| compound | symmetry | method | remark | result | observed |
|---|---|---|---|---|---|
| Cs$_3$CdH$_5$ | No. 140 | HSE06 | - | computed least direct gap 3.63 eV; computed band gap with spin-orbit coupling 3.63 eV | - |
| UNbO5 | P2221 | HSE06 | - | computed least direct gap 3.11 eV | - |
| RaTi(PO$_4$)$_2$ | No. 12 | HSE06 | - | computed least direct gap 4.49 eV; computed band gap with spin-orbit coupling 4.44 eV; computed least direct gap with spin-orbit coupling 4.48 eV | - |
| TbMnInBr$_6$ | No. 163 | r2SCAN+U+rVV10 | 4f levels left out | computed least direct gap 3.11 eV | - |
| La$_3$GdN$_4$ | No. 1 | HSE06 | - | computed least direct gap 1.61 eV | - |
| FrTiTe$_2$ | No. 15 | HSE06 | - | computed least direct gap 2.00 eV; computed band gap with spin-orbit coupling 1.87 eV | - |
| ZrMoO$_4$ | No. 141 | HSE06 | - | computed least direct gap 3.48 eV | - |
| Th$_4$NpS$_{10}$ | No. 87 | HSE06 | - | computed least direct gap 2.43 eV | - |
| barium cyanamide (BaCN$_2$) | No. 166 | HSE06 | - | computed least direct gap 5.07 eV; computed band gap with spin-orbit coupling 3.98 eV | - |
| TlTcHBr$_6$ | No. 1 | HSE06 | - | computed least direct gap 2.28 eV | - |
| EuUI$_6$ | No. 15 | HSE06 | - | computed least direct gap 1.37 eV | - |
| lithium aluminum chloride (LiAlCl$_4$) | No. 14 | HSE06 | - | computed least direct gap 7.10 eV; computed band gap with spin-orbit coupling 7.07 eV | - |
| manganese(III) metaphosphate (MnP$_3$O$_9$) | No. 9 | HSE06 | - | computed least direct gap 3.51 eV | - |
| RbTlHg$_2$Se$_4$ | No. 23 | HSE06 | - | computed least direct gap 2.09 eV; computed band gap with spin-orbit coupling 1.92 eV; computed least direct gap with spin-orbit coupling 2.01 eV | - |
| Cs2NaAl3F12 | R-3m | HSE06 | - | computed least direct gap 9.48 eV; computed band gap with spin-orbit coupling 9.45 eV | - |
| CoIn$_2$GeO$_6$ | No. 146 | HSE06 | - | computed least direct gap 2.57 eV | - |
| Cs$_2$InCrCl$_6$ | No. 225 | HSE06 | - | computed least direct gap 1.69 eV | - |
| Cs2CuAuF8 | Immm | HSE06 | - | computed least direct gap 3.51 eV; computed band gap with spin-orbit coupling 3.22 eV; computed least direct gap with spin-orbit coupling 3.23 eV | - |
| barium digermanide (BaGe$_2$) | No. 212 | HSE06 | - | computed least direct gap 0.55 eV; computed band gap with spin-orbit coupling 0.43 eV | BaGe2 (orthorhombic, Pnma): band gap 1.0 eV |
| Rb$_3$Pd$_2$O$_4$ | No. 63 | HSE06 | - | computed least direct gap 0.62 eV | - |
| BaS2 | C2/c | r2SCAN+rVV10 | - | computed least direct gap 1.95 eV | - |
| sodium beryllium fluoroborate (NaBe$_2$(BO$_3$)F$_2$) | No. 5 | r2SCAN | - | computed least direct gap 6.80 eV | - |
| Cs2TeSe4 | C2/m | r2SCAN+rVV10 | - | computed least direct gap 1.34 eV; computed band gap with spin-orbit coupling 1.15 eV | - |
| In$_2$GaF$_5$ | No. 15 | HSE06 | - | computed least direct gap 3.19 eV; computed band gap with spin-orbit coupling 2.90 eV | - |